First-principles data

- Ca2Pd5PtAl4 [Cmmm]: r2SCAN (remark: doubtful: the cell and its end members may not have kept one structure) ΔH_mix relative to CaPt₃Al₂ (P6/mmm) and CaPd₃Al₂ (P6/mmm) -5.579 meV/atom